Relaxed structures from a DFT study of these cases:
- a 2-atom Fe cluster on TiN(111), with a full layer of F in the places of the next N
- a single Fe adatom on TiN(111), with a full layer of F in the places of the next N
- a 3-atom Fe cluster on TiN(111), with a full layer of F in the places of the next N
- a 4-atom Fe cluster on TiN(111), with a full layer of F in the places of the next N
- a 5-atom Fe cluster on TiN(111), with a full layer of F in the places of the next N
- a 6-atom Fe cluster on TiN(111), with a full layer of F in the places of the next N

They can include metastable forms and reference structures, such as a clean host or a free molecule. Learned potentials proposed many of the starting structures, and made any amorphous part.

A slab (F12Fe4N36O12Ti48, net moment 13.6 μB), relaxed in r2SCAN+rVV10 with the first 48 atoms held:
112
Lattice="10.3475 0 0 -5.1737 8.9612 0 0 0 27.9" pbc="T T F"
O 1.725 0 2
O 6.898 0 2
O -0.862 1.494 2
O 4.311 1.494 2
O 1.725 2.987 2
O 6.898 2.987 2
O -0.862 4.481 2
O 4.311 4.481 2
O -3.449 5.974 2
O 1.725 5.974 2
O -0.862 7.468 2
O 4.311 7.468 2
Ti 3.449 0 2.95
Ti 8.623 0 2.95
Ti 0.862 1.494 2.95
Ti 6.036 1.494 2.95
Ti -1.725 2.987 2.95
Ti 3.449 2.987 2.95
Ti 0.862 4.481 2.95
Ti 6.036 4.481 2.95
Ti -1.725 5.974 2.95
Ti 3.449 5.974 2.95
Ti -4.312 7.468 2.95
Ti 0.862 7.468 2.95
N 0 0 4.17
N 5.174 0 4.17
N 2.587 1.494 4.17
N 7.761 1.494 4.17
N 0 2.987 4.17
N 5.174 2.987 4.17
N -2.587 4.481 4.17
N 2.587 4.481 4.17
N 0 5.974 4.17
N 5.174 5.974 4.17
N -2.587 7.468 4.17
N 2.587 7.468 4.17
Ti 1.725 0 5.389
Ti 6.898 0 5.389
Ti -0.862 1.494 5.389
Ti 4.311 1.494 5.389
Ti 1.725 2.987 5.389
Ti 6.898 2.987 5.389
Ti -0.862 4.481 5.389
Ti 4.311 4.481 5.389
Ti -3.449 5.974 5.389
Ti 1.725 5.974 5.389
Ti -0.862 7.468 5.389
Ti 4.311 7.468 5.389
N 3.449 0.005 6.624
N 0.866 1.494 6.624
N 6.037 1.495 6.633
N -1.726 2.991 6.624
N 3.449 2.985 6.622
N 0.863 4.482 6.633
N 6.04 4.482 6.623
N -1.726 5.974 6.622
N 3.448 5.976 6.624
N -4.311 7.47 6.633
N 0.866 7.469 6.623
N 3.448 8.96 6.622
Ti 10.338 0.012 7.871
Ti 2.587 1.497 7.872
Ti 7.774 1.493 7.873
Ti -0.007 2.977 7.869
Ti 5.168 2.998 7.871
Ti -2.583 4.486 7.868
Ti 2.599 4.477 7.872
Ti -0.008 5.984 7.872
Ti 5.166 5.966 7.871
Ti -2.575 7.471 7.872
Ti 2.591 7.469 7.868
Ti -0.005 8.952 7.87
N -0.863 1.494 9.035
N 4.312 4.481 9.03
N -0.862 7.467 9.03
N 1.726 0.014 9.111
N 4.298 1.495 9.099
N 1.728 2.976 9.105
N 6.908 2.998 9.105
N -0.874 4.484 9.101
N -3.44 5.962 9.095
N 1.732 5.988 9.101
N 4.299 7.468 9.102
N 1.735 8.952 9.099
Ti 8.639 0.044 10.169
Ti 0.817 1.501 10.171
Ti 6.03 1.49 10.171
Ti 8.646 2.946 10.171
Ti 3.481 3.037 10.176
Ti 0.866 4.494 10.158
Ti 5.977 4.484 10.179
Ti 3.484 5.926 10.178
Ti -1.697 6.024 10.177
Ti 6.041 7.446 10.158
Ti 0.803 7.478 10.179
Ti -1.687 8.913 10.178
F 2.589 1.495 11.367
F -2.58 4.48 11.374
F 2.593 7.472 11.374
F 5.184 0.018 11.461
F 7.746 1.498 11.451
F 5.185 2.974 11.451
F 2.556 4.481 11.458
F 0.015 5.953 11.458
F 5.187 6.002 11.468
F -2.618 7.475 11.458
F 0.007 3.06 11.573
F 5.183 8.896 11.56
Fe 0.175 0.335 13.598
Fe 0.173 2.643 13.604
Fe 1.579 1.487 15.013
Fe -0.8 1.484 15.327

A slab (F12Fe4N36O12Ti48, net moment 14.5 μB), relaxed in r2SCAN+rVV10 with the first 48 atoms held:
112
Lattice="10.3475 0 0 -5.1737 8.9612 0 0 0 27.9" pbc="T T F"
O 1.725 0 2
O 6.898 0 2
O -0.862 1.494 2
O 4.311 1.494 2
O 1.725 2.987 2
O 6.898 2.987 2
O -0.862 4.481 2
O 4.311 4.481 2
O -3.449 5.974 2
O 1.725 5.974 2
O -0.862 7.468 2
O 4.311 7.468 2
Ti 3.449 0 2.95
Ti 8.623 0 2.95
Ti 0.862 1.494 2.95
Ti 6.036 1.494 2.95
Ti -1.725 2.987 2.95
Ti 3.449 2.987 2.95
Ti 0.862 4.481 2.95
Ti 6.036 4.481 2.95
Ti -1.725 5.974 2.95
Ti 3.449 5.974 2.95
Ti -4.312 7.468 2.95
Ti 0.862 7.468 2.95
N 0 0 4.17
N 5.174 0 4.17
N 2.587 1.494 4.17
N 7.761 1.494 4.17
N 0 2.987 4.17
N 5.174 2.987 4.17
N -2.587 4.481 4.17
N 2.587 4.481 4.17
N 0 5.974 4.17
N 5.174 5.974 4.17
N -2.587 7.468 4.17
N 2.587 7.468 4.17
Ti 1.725 0 5.389
Ti 6.898 0 5.389
Ti -0.862 1.494 5.389
Ti 4.311 1.494 5.389
Ti 1.725 2.987 5.389
Ti 6.898 2.987 5.389
Ti -0.862 4.481 5.389
Ti 4.311 4.481 5.389
Ti -3.449 5.974 5.389
Ti 1.725 5.974 5.389
Ti -0.862 7.468 5.389
Ti 4.311 7.468 5.389
N 3.453 0.001 6.625
N 8.623 0 6.633
N 0.863 1.497 6.624
N 6.033 1.492 6.624
N -1.722 2.989 6.624
N 3.449 2.986 6.636
N 0.86 4.478 6.625
N 6.035 4.484 6.624
N -1.723 5.975 6.635
N 3.453 5.973 6.624
N 0.859 7.47 6.624
N 6.036 7.465 6.624
Ti 5.178 0.002 7.871
Ti 2.581 1.483 7.877
Ti 7.752 1.506 7.873
Ti 0.001 2.987 7.871
Ti 5.185 2.987 7.873
Ti 2.578 4.489 7.873
Ti 7.755 4.472 7.873
Ti 0.013 5.973 7.877
Ti 5.175 5.977 7.87
Ti -2.592 7.478 7.873
Ti 2.579 7.455 7.865
Ti -5.158 8.959 7.868
N 1.727 0.003 9.028
N 6.898 2.988 9.031
N 1.72 5.973 9.029
N 6.881 0.002 9.092
N -0.854 1.508 9.098
N 4.317 1.483 9.104
N 1.708 2.979 9.106
N -0.854 4.471 9.103
N 4.316 4.494 9.105
N 6.885 5.977 9.1
N -0.844 7.477 9.111
N 4.32 7.456 9.099
Ti 8.612 0.009 10.131
Ti 3.391 0 10.182
Ti 0.894 1.444 10.185
Ti 6.062 1.543 10.179
Ti 3.446 2.986 10.174
Ti 8.564 2.995 10.18
Ti 6.073 4.429 10.18
Ti 0.895 4.526 10.181
Ti -1.729 5.972 10.174
Ti 3.388 5.972 10.171
Ti 0.9 7.423 10.186
Ti -4.273 7.515 10.171
F -0.001 2.981 11.369
F 5.164 5.991 11.368
F 0.009 8.959 11.37
F 2.595 1.509 11.459
F 7.782 1.458 11.452
F 5.156 2.989 11.451
F -2.576 4.497 11.458
F 2.602 4.469 11.457
F -0.014 5.978 11.45
F -2.579 7.452 11.457
F 5.077 8.897 11.53
F 2.707 7.522 11.554
Fe 4.03 7.901 13.283
Fe 3.828 6.187 14.826
Fe 5.708 7.671 14.855
Fe 3.543 8.477 15.418

A slab (F12Fe4N36O12Ti48, net moment 8.9 μB), relaxed in r2SCAN+rVV10 with the first 48 atoms held:
112
Lattice="10.3475 0 0 -5.1737 8.9612 0 0 0 27.9" pbc="T T F"
O 1.725 0 2
O 6.898 0 2
O -0.862 1.494 2
O 4.311 1.494 2
O 1.725 2.987 2
O 6.898 2.987 2
O -0.862 4.481 2
O 4.311 4.481 2
O -3.449 5.974 2
O 1.725 5.974 2
O -0.862 7.468 2
O 4.311 7.468 2
Ti 3.449 0 2.95
Ti 8.623 0 2.95
Ti 0.862 1.494 2.95
Ti 6.036 1.494 2.95
Ti -1.725 2.987 2.95
Ti 3.449 2.987 2.95
Ti 0.862 4.481 2.95
Ti 6.036 4.481 2.95
Ti -1.725 5.974 2.95
Ti 3.449 5.974 2.95
Ti -4.312 7.468 2.95
Ti 0.862 7.468 2.95
N 0 0 4.17
N 5.174 0 4.17
N 2.587 1.494 4.17
N 7.761 1.494 4.17
N 0 2.987 4.17
N 5.174 2.987 4.17
N -2.587 4.481 4.17
N 2.587 4.481 4.17
N 0 5.974 4.17
N 5.174 5.974 4.17
N -2.587 7.468 4.17
N 2.587 7.468 4.17
Ti 1.725 0 5.389
Ti 6.898 0 5.389
Ti -0.862 1.494 5.389
Ti 4.311 1.494 5.389
Ti 1.725 2.987 5.389
Ti 6.898 2.987 5.389
Ti -0.862 4.481 5.389
Ti 4.311 4.481 5.389
Ti -3.449 5.974 5.389
Ti 1.725 5.974 5.389
Ti -0.862 7.468 5.389
Ti 4.311 7.468 5.389
N 8.623 0.005 6.624
N 0.856 1.486 6.607
N 6.035 1.498 6.629
N -1.725 2.994 6.615
N 3.445 2.983 6.622
N 0.856 4.487 6.612
N 6.033 4.468 6.617
N -1.719 5.965 6.617
N 3.443 5.981 6.619
N 0.867 7.483 6.621
N 6.038 7.455 6.619
N -1.715 8.953 6.62
Ti 2.57 1.462 7.831
Ti 7.761 1.5 7.844
Ti 0.023 2.973 7.839
Ti 2.577 4.487 7.843
Ti 5.165 5.94 7.845
Ti -2.575 7.454 7.845
Ti -5.148 8.943 7.847
Ti 5.183 0.01 7.881
Ti 5.148 3 7.876
Ti 7.73 4.487 7.861
Ti 0.022 6.009 7.853
Ti 2.583 7.49 7.872
N 9.486 1.486 9.022
N -0.851 4.497 9.003
N 1.685 0.044 9.074
N 4.351 1.492 9.095
N 1.718 2.966 9.059
N 6.885 3.002 9.073
N 4.38 4.464 9.108
N 6.882 5.948 9.097
N 1.711 5.987 9.084
N -0.852 7.463 9.091
N 4.292 7.506 9.078
N 1.696 8.925 9.142
Ti -1.692 3.014 10.134
Ti 3.424 2.983 10.127
Ti 3.451 5.939 10.095
Ti -4.295 7.472 10.114
Ti -1.779 8.95 10.113
Ti 0.823 4.467 10.199
Ti -1.694 5.924 10.213
Ti 8.577 0.121 10.259
Ti 6.178 1.508 10.29
Ti 0.74 1.596 10.295
Ti 6.165 4.44 10.416
Ti 0.809 7.38 10.362
F 5.004 0.117 11.316
F 2.588 1.464 11.334
F 5.081 6.106 11.305
F 2.769 7.398 11.309
F 5.046 2.869 11.38
F 2.692 4.494 11.378
F -2.623 7.509 11.38
F 5.225 8.86 11.396
F 7.283 0.683 11.936
Fe -0.232 5.444 12.149
Fe 8.624 2.003 12.322
Fe -2.15 4.277 12.347
Fe 0.169 3.217 12.401
F 0.606 7.034 12.395
F 6.394 4.587 12.5
F 1.212 2.427 13.552

A slab (F12Fe4N36O12Ti48, net moment 13.8 μB), relaxed in RPBE with the first 48 atoms held:
112
Lattice="10.3475 0 0 -5.1737 8.9612 0 0 0 27.9" pbc="T T F"
O 1.725 0 2
O 6.898 0 2
O -0.862 1.494 2
O 4.311 1.494 2
O 1.725 2.987 2
O 6.898 2.987 2
O -0.862 4.481 2
O 4.311 4.481 2
O -3.449 5.974 2
O 1.725 5.974 2
O -0.862 7.468 2
O 4.311 7.468 2
Ti 3.449 0 2.95
Ti 8.623 0 2.95
Ti 0.862 1.494 2.95
Ti 6.036 1.494 2.95
Ti -1.725 2.987 2.95
Ti 3.449 2.987 2.95
Ti 0.862 4.481 2.95
Ti 6.036 4.481 2.95
Ti -1.725 5.974 2.95
Ti 3.449 5.974 2.95
Ti -4.312 7.468 2.95
Ti 0.862 7.468 2.95
N 0 0 4.17
N 5.174 0 4.17
N 2.587 1.494 4.17
N 7.761 1.494 4.17
N 0 2.987 4.17
N 5.174 2.987 4.17
N -2.587 4.481 4.17
N 2.587 4.481 4.17
N 0 5.974 4.17
N 5.174 5.974 4.17
N -2.587 7.468 4.17
N 2.587 7.468 4.17
Ti 1.725 0 5.389
Ti 6.898 0 5.389
Ti -0.862 1.494 5.389
Ti 4.311 1.494 5.389
Ti 1.725 2.987 5.389
Ti 6.898 2.987 5.389
Ti -0.862 4.481 5.389
Ti 4.311 4.481 5.389
Ti -3.449 5.974 5.389
Ti 1.725 5.974 5.389
Ti -0.862 7.468 5.389
Ti 4.311 7.468 5.389
N 3.45 0 6.667
N 8.626 0 6.658
N 0.862 1.49 6.658
N 6.035 1.495 6.658
N -1.724 2.987 6.667
N 3.452 2.987 6.658
N 0.861 4.483 6.658
N 6.035 4.478 6.658
N -1.721 5.973 6.658
N 3.45 5.973 6.667
N -4.313 7.469 6.658
N 0.861 7.465 6.658
Ti 2.582 1.502 7.924
Ti 7.755 1.484 7.923
Ti 0.012 2.986 7.921
Ti 5.175 2.986 7.925
Ti -2.592 4.489 7.924
Ti 2.582 4.47 7.924
Ti 0.001 5.973 7.927
Ti 5.186 5.973 7.924
Ti -2.592 7.457 7.922
Ti 2.581 7.476 7.921
Ti -5.173 8.96 7.925
Ti 0.011 8.96 7.924
N 6.899 -0.001 9.111
N 1.726 2.986 9.11
N -3.448 5.972 9.111
N -0.856 1.484 9.176
N 4.317 1.501 9.178
N 6.889 2.986 9.178
N -0.857 4.489 9.178
N 4.317 4.47 9.178
N 1.715 5.973 9.178
N -0.856 7.458 9.177
N 4.318 7.474 9.177
N -3.458 8.96 9.177
Ti 6.062 1.447 10.275
Ti 0.889 1.539 10.273
Ti -1.722 2.986 10.269
Ti 3.397 2.985 10.275
Ti 0.889 4.433 10.275
Ti 6.062 4.524 10.275
Ti -1.777 5.975 10.275
Ti 3.449 5.973 10.27
Ti -4.282 7.421 10.274
Ti 0.889 7.512 10.274
Ti -1.724 8.958 10.269
Ti 3.398 8.959 10.271
F 5.176 2.983 11.53
F -0.002 5.973 11.524
F -5.174 8.96 11.522
F 2.595 1.476 11.607
F 7.772 1.501 11.602
F -0.013 2.983 11.603
F -2.578 4.467 11.6
F 2.596 4.491 11.601
F 5.162 5.975 11.604
F -2.578 7.484 11.611
F 2.597 7.457 11.606
F -0.015 8.959 11.605
Fe 4.754 0.89 15.342
Fe -2.305 8.562 15.321
Fe -0.386 7.33 15.406
Fe 1.496 8.619 15.418

A slab (F12Fe4N36O12Ti48, net moment 12.8 μB), relaxed in RPBE with the first 48 atoms held:
112
Lattice="10.3475 0 0 -5.1737 8.9612 0 0 0 27.9" pbc="T T F"
O 1.725 0 2
O 6.898 0 2
O -0.862 1.494 2
O 4.311 1.494 2
O 1.725 2.987 2
O 6.898 2.987 2
O -0.862 4.481 2
O 4.311 4.481 2
O -3.449 5.974 2
O 1.725 5.974 2
O -0.862 7.468 2
O 4.311 7.468 2
Ti 3.449 0 2.95
Ti 8.623 0 2.95
Ti 0.862 1.494 2.95
Ti 6.036 1.494 2.95
Ti -1.725 2.987 2.95
Ti 3.449 2.987 2.95
Ti 0.862 4.481 2.95
Ti 6.036 4.481 2.95
Ti -1.725 5.974 2.95
Ti 3.449 5.974 2.95
Ti -4.312 7.468 2.95
Ti 0.862 7.468 2.95
N 0 0 4.17
N 5.174 0 4.17
N 2.587 1.494 4.17
N 7.761 1.494 4.17
N 0 2.987 4.17
N 5.174 2.987 4.17
N -2.587 4.481 4.17
N 2.587 4.481 4.17
N 0 5.974 4.17
N 5.174 5.974 4.17
N -2.587 7.468 4.17
N 2.587 7.468 4.17
Ti 1.725 0 5.389
Ti 6.898 0 5.389
Ti -0.862 1.494 5.389
Ti 4.311 1.494 5.389
Ti 1.725 2.987 5.389
Ti 6.898 2.987 5.389
Ti -0.862 4.481 5.389
Ti 4.311 4.481 5.389
Ti -3.449 5.974 5.389
Ti 1.725 5.974 5.389
Ti -0.862 7.468 5.389
Ti 4.311 7.468 5.389
N 3.447 0.004 6.658
N 0.865 1.493 6.659
N 6.037 1.494 6.668
N -1.727 2.99 6.658
N 3.448 2.983 6.658
N 0.862 4.481 6.669
N 6.04 4.481 6.659
N -1.727 5.973 6.658
N 3.447 5.975 6.659
N -4.312 7.468 6.669
N 0.866 7.467 6.658
N 3.447 8.959 6.658
Ti 10.338 0.01 7.92
Ti 2.586 1.494 7.929
Ti 7.773 1.493 7.923
Ti -0.008 2.977 7.918
Ti 5.168 2.997 7.919
Ti -2.584 4.484 7.925
Ti 2.597 4.476 7.922
Ti -0.009 5.983 7.922
Ti 5.166 5.965 7.922
Ti -2.577 7.471 7.922
Ti 2.59 7.467 7.925
Ti -0.005 8.951 7.918
N -0.862 1.494 9.102
N 4.312 4.481 9.099
N -0.862 7.467 9.099
N 1.724 0.016 9.191
N 4.299 1.494 9.178
N 1.724 2.971 9.188
N 6.913 2.997 9.186
N -0.874 4.483 9.181
N -3.445 5.968 9.181
N 1.728 5.98 9.184
N 4.299 7.466 9.182
N 1.739 8.951 9.184
Ti 8.651 0.048 10.277
Ti 0.808 1.497 10.279
Ti 6.028 1.491 10.269
Ti -1.693 2.94 10.278
Ti 3.484 3.041 10.276
Ti 0.861 4.487 10.269
Ti 5.972 4.479 10.277
Ti 3.484 5.921 10.276
Ti -1.692 6.028 10.276
Ti 0.798 7.473 10.277
Ti 6.035 7.456 10.269
Ti -1.687 8.908 10.276
F 2.58 1.494 11.52
F -2.581 4.479 11.526
F 2.593 7.47 11.526
F 5.182 0.014 11.616
F 7.746 1.494 11.609
F 5.182 2.974 11.612
F 2.561 4.481 11.616
F 0.011 5.956 11.622
F 5.185 5.993 11.626
F -2.612 7.469 11.616
F 0.01 3.039 11.792
F 5.184 8.91 11.787
Fe 0.084 0.33 13.929
Fe 0.082 2.652 13.933
Fe 1.428 1.489 15.407
Fe 9.288 1.487 15.562

A slab (F12Fe5N36O12Ti48, net moment 16.9 μB), relaxed in r2SCAN+rVV10 with the first 48 atoms held:
113
Lattice="10.3475 0 0 -5.1737 8.9612 0 0 0 27.9" pbc="T T F"
O 1.725 0 2
O 6.898 0 2
O -0.862 1.494 2
O 4.311 1.494 2
O 1.725 2.987 2
O 6.898 2.987 2
O -0.862 4.481 2
O 4.311 4.481 2
O -3.449 5.974 2
O 1.725 5.974 2
O -0.862 7.468 2
O 4.311 7.468 2
Ti 3.449 0 2.95
Ti 8.623 0 2.95
Ti 0.862 1.494 2.95
Ti 6.036 1.494 2.95
Ti -1.725 2.987 2.95
Ti 3.449 2.987 2.95
Ti 0.862 4.481 2.95
Ti 6.036 4.481 2.95
Ti -1.725 5.974 2.95
Ti 3.449 5.974 2.95
Ti -4.312 7.468 2.95
Ti 0.862 7.468 2.95
N 0 0 4.17
N 5.174 0 4.17
N 2.587 1.494 4.17
N 7.761 1.494 4.17
N 0 2.987 4.17
N 5.174 2.987 4.17
N -2.587 4.481 4.17
N 2.587 4.481 4.17
N 0 5.974 4.17
N 5.174 5.974 4.17
N -2.587 7.468 4.17
N 2.587 7.468 4.17
Ti 1.725 0 5.389
Ti 6.898 0 5.389
Ti -0.862 1.494 5.389
Ti 4.311 1.494 5.389
Ti 1.725 2.987 5.389
Ti 6.898 2.987 5.389
Ti -0.862 4.481 5.389
Ti 4.311 4.481 5.389
Ti -3.449 5.974 5.389
Ti 1.725 5.974 5.389
Ti -0.862 7.468 5.389
Ti 4.311 7.468 5.389
N 3.448 0.002 6.625
N 0.866 1.493 6.625
N 6.037 1.494 6.636
N -1.727 2.99 6.625
N 3.449 2.984 6.622
N 0.863 4.481 6.634
N 6.038 4.48 6.625
N -1.727 5.972 6.622
N 3.446 5.98 6.626
N -4.312 7.469 6.635
N 0.869 7.467 6.626
N 3.447 8.959 6.625
Ti 10.337 0.009 7.872
Ti 2.591 1.494 7.866
Ti 7.773 1.49 7.873
Ti -0.006 2.977 7.874
Ti 5.167 2.993 7.876
Ti -2.589 4.484 7.865
Ti 2.599 4.476 7.866
Ti -0.009 5.982 7.867
Ti 5.165 5.967 7.87
Ti -2.579 7.464 7.875
Ti 2.591 7.475 7.884
Ti -0.003 8.95 7.867
N -0.86 1.497 9.026
N 4.316 4.471 9.012
N -0.874 7.466 9.009
N 1.735 0.008 9.111
N 4.295 1.495 9.104
N 1.735 2.978 9.096
N 6.901 2.998 9.11
N -0.876 4.485 9.097
N -3.44 5.96 9.104
N 1.732 5.99 9.111
N 4.297 7.47 9.121
N 1.735 8.95 9.12
Ti 8.659 0.063 10.176
Ti 0.81 1.514 10.168
Ti 6.021 1.493 10.166
Ti -1.681 2.951 10.169
Ti 3.476 3.047 10.18
Ti 0.861 4.476 10.17
Ti 5.973 4.487 10.178
Ti 3.491 5.895 10.172
Ti -1.688 6.028 10.18
Ti -4.303 7.456 10.166
Ti 0.77 7.468 10.172
Ti -1.685 8.909 10.179
F 2.59 1.49 11.377
F 7.757 4.481 11.377
F 2.555 7.422 11.379
F 0.065 0.015 11.517
F 7.74 1.551 11.518
F 0.012 3.007 11.472
F 5.189 2.967 11.472
F 2.566 4.486 11.472
F 0.015 5.961 11.471
F -2.612 7.471 11.473
F 5.171 0.025 11.597
F 5.2 5.978 11.584
Fe 7.82 0.959 13.713
Fe 4.758 6.52 13.686
Fe 2.639 7.516 13.672
Fe 4.71 8.75 13.706
Fe 0.662 8.87 13.682

A slab (F12Fe5N36O12Ti48, net moment 16.8 μB), relaxed in r2SCAN+rVV10 with the first 48 atoms held:
113
Lattice="10.3475 0 0 -5.1737 8.9612 0 0 0 27.9" pbc="T T F"
O 1.725 0 2
O 6.898 0 2
O -0.862 1.494 2
O 4.311 1.494 2
O 1.725 2.987 2
O 6.898 2.987 2
O -0.862 4.481 2
O 4.311 4.481 2
O -3.449 5.974 2
O 1.725 5.974 2
O -0.862 7.468 2
O 4.311 7.468 2
Ti 3.449 0 2.95
Ti 8.623 0 2.95
Ti 0.862 1.494 2.95
Ti 6.036 1.494 2.95
Ti -1.725 2.987 2.95
Ti 3.449 2.987 2.95
Ti 0.862 4.481 2.95
Ti 6.036 4.481 2.95
Ti -1.725 5.974 2.95
Ti 3.449 5.974 2.95
Ti -4.312 7.468 2.95
Ti 0.862 7.468 2.95
N 0 0 4.17
N 5.174 0 4.17
N 2.587 1.494 4.17
N 7.761 1.494 4.17
N 0 2.987 4.17
N 5.174 2.987 4.17
N -2.587 4.481 4.17
N 2.587 4.481 4.17
N 0 5.974 4.17
N 5.174 5.974 4.17
N -2.587 7.468 4.17
N 2.587 7.468 4.17
Ti 1.725 0 5.389
Ti 6.898 0 5.389
Ti -0.862 1.494 5.389
Ti 4.311 1.494 5.389
Ti 1.725 2.987 5.389
Ti 6.898 2.987 5.389
Ti -0.862 4.481 5.389
Ti 4.311 4.481 5.389
Ti -3.449 5.974 5.389
Ti 1.725 5.974 5.389
Ti -0.862 7.468 5.389
Ti 4.311 7.468 5.389
N 3.452 0 6.624
N 8.623 0 6.633
N 0.861 1.495 6.625
N 6.034 1.492 6.624
N -1.723 2.987 6.624
N 3.448 2.987 6.634
N 0.862 4.478 6.625
N 6.034 4.485 6.626
N -1.724 5.974 6.634
N 3.453 5.974 6.626
N 0.861 7.47 6.625
N 6.035 7.464 6.625
Ti 5.176 0.004 7.872
Ti 2.582 1.485 7.872
Ti 7.752 1.5 7.872
Ti 0 2.989 7.869
Ti 5.182 2.988 7.872
Ti 2.581 4.489 7.876
Ti 7.757 4.473 7.873
Ti 0.012 5.971 7.873
Ti 5.173 5.98 7.874
Ti -2.592 7.475 7.873
Ti 2.585 7.458 7.871
Ti -5.166 8.954 7.877
N 1.727 0.006 9.029
N 6.903 2.978 9.025
N 1.719 5.973 9.033
N 6.886 0.002 9.099
N -0.858 1.504 9.101
N 4.317 1.483 9.097
N 1.713 2.989 9.099
N -0.856 4.469 9.095
N 4.316 4.498 9.113
N 6.885 5.975 9.107
N -0.855 7.477 9.101
N 4.32 7.456 9.113
Ti 3.395 0.007 10.18
Ti 8.623 0.011 10.159
Ti 0.895 1.453 10.179
Ti 6.056 1.539 10.177
Ti 3.448 2.977 10.171
Ti 8.57 2.997 10.179
Ti 6.081 4.412 10.163
Ti 0.88 4.522 10.177
Ti -1.723 5.967 10.171
Ti 3.382 5.973 10.166
Ti 0.877 7.427 10.168
Ti -4.27 7.532 10.169
F -0.002 2.988 11.375
F 2.595 4.472 11.449
F 0.006 8.957 11.381
F 2.597 1.51 11.459
F 7.77 1.469 11.453
F 5.162 2.998 11.459
F -2.591 4.501 11.468
F -0.011 5.983 11.457
F 5.206 5.951 11.467
F -2.582 7.449 11.456
F 5.146 8.96 11.451
F 2.567 7.513 11.585
Fe 5.016 6.062 13.58
Fe 2.976 7.305 13.574
Fe 3.268 5.543 15.082
Fe 4.536 7.649 15.226
Fe 2.262 7.555 15.779

A slab (F12Fe5N36O12Ti48, net moment 16.7 μB), relaxed in r2SCAN+rVV10 with the first 48 atoms held:
113
Lattice="10.3475 0 0 -5.1737 8.9612 0 0 0 27.9" pbc="T T F"
O 1.725 0 2
O 6.898 0 2
O -0.862 1.494 2
O 4.311 1.494 2
O 1.725 2.987 2
O 6.898 2.987 2
O -0.862 4.481 2
O 4.311 4.481 2
O -3.449 5.974 2
O 1.725 5.974 2
O -0.862 7.468 2
O 4.311 7.468 2
Ti 3.449 0 2.95
Ti 8.623 0 2.95
Ti 0.862 1.494 2.95
Ti 6.036 1.494 2.95
Ti -1.725 2.987 2.95
Ti 3.449 2.987 2.95
Ti 0.862 4.481 2.95
Ti 6.036 4.481 2.95
Ti -1.725 5.974 2.95
Ti 3.449 5.974 2.95
Ti -4.312 7.468 2.95
Ti 0.862 7.468 2.95
N 0 0 4.17
N 5.174 0 4.17
N 2.587 1.494 4.17
N 7.761 1.494 4.17
N 0 2.987 4.17
N 5.174 2.987 4.17
N -2.587 4.481 4.17
N 2.587 4.481 4.17
N 0 5.974 4.17
N 5.174 5.974 4.17
N -2.587 7.468 4.17
N 2.587 7.468 4.17
Ti 1.725 0 5.389
Ti 6.898 0 5.389
Ti -0.862 1.494 5.389
Ti 4.311 1.494 5.389
Ti 1.725 2.987 5.389
Ti 6.898 2.987 5.389
Ti -0.862 4.481 5.389
Ti 4.311 4.481 5.389
Ti -3.449 5.974 5.389
Ti 1.725 5.974 5.389
Ti -0.862 7.468 5.389
Ti 4.311 7.468 5.389
N 3.45 0.001 6.634
N 8.626 0 6.625
N 0.861 1.491 6.623
N 6.033 1.496 6.625
N -1.725 2.987 6.634
N 3.451 2.988 6.625
N 0.86 4.485 6.625
N 6.035 4.479 6.623
N -1.719 5.974 6.626
N 3.449 5.975 6.635
N -4.312 7.471 6.624
N 0.86 7.465 6.626
Ti 0.002 0 7.871
Ti 2.58 1.503 7.871
Ti 7.753 1.485 7.871
Ti 0.01 2.986 7.871
Ti 5.175 2.991 7.868
Ti -2.592 4.489 7.874
Ti 2.579 4.476 7.875
Ti 0.005 5.978 7.875
Ti 5.184 5.976 7.871
Ti -2.589 7.459 7.872
Ti 2.577 7.476 7.873
Ti 0.011 8.959 7.876
N 6.9 0.006 9.027
N 1.729 2.979 9.02
N 6.888 5.974 9.019
N 1.709 0.003 9.097
N -0.856 1.483 9.097
N 4.318 1.505 9.105
N 6.886 2.99 9.097
N -0.855 4.495 9.113
N 4.32 4.469 9.097
N 1.708 5.975 9.119
N -0.848 7.455 9.116
N 4.319 7.479 9.107
Ti 3.436 -0.001 10.169
Ti 8.574 0.017 10.17
Ti 0.892 1.544 10.179
Ti 6.072 1.455 10.177
Ti 3.391 2.99 10.18
Ti 8.617 2.983 10.171
Ti 0.906 4.404 10.166
Ti 6.067 4.528 10.179
Ti -1.815 5.979 10.167
Ti 3.459 5.96 10.161
Ti -4.273 7.422 10.179
Ti 0.899 7.536 10.171
F 5.174 2.991 11.371
F 5.169 8.96 11.377
F 5.145 0.017 11.451
F 2.596 1.478 11.454
F 7.777 1.508 11.464
F -0.018 2.998 11.46
F -2.569 4.472 11.461
F 2.589 4.509 11.465
F -0.028 5.938 11.474
F 5.149 5.98 11.458
F -2.571 7.478 11.468
F 2.652 7.456 11.561
Fe 0.193 6.206 13.486
Fe 2.269 7.338 13.651
Fe 0.303 8.371 14.466
Fe -1.086 6.709 15.366
Fe 1.222 6.352 15.502
